Computed values

According to r2SCAN on r2SCAN+rVV10 geometries, the adsorbed product of the step OH* + H2S → SH* + H2O on hydroxylated β-Ga2O3(010) surface with 5.8 terminal and 5.8 bridging OH groups per nm² (coverage 0.73 per nm²) (remark: the product may have lower forms) has an adsorbate-induced vacuum level shift relative to the adsorbate-free surface of 0.14 eV.

According to r2SCAN on r2SCAN+rVV10 geometries, the adsorbed product of the step OH* + AcOH → OAc* + H2O on hydroxylated wurtzite ZnO(0001), with 5.6 bridging OH per nm² (coverage 0.92 per nm²) (remark: the slab has an unscreened polarization field; the product may have lower forms) has an adsorbate-induced vacuum level shift relative to the adsorbate-free surface of 0.61 eV.

According to r2SCAN on r2SCAN+rVV10 geometries, the adsorbed product of the step O-H* + O-AlBr2* → (O)2AlBr* + HBr (earlier: AlBr3 monomer binds at O-H and loses Br as HBr) on hydroxylated α-Al2O3(0001), with 15.3 bridging OH per nm² (coverage 0.73 per nm²) (remark: the product may have lower forms) has an adsorbate-induced vacuum level shift relative to the adsorbate-free surface of 0.99 eV.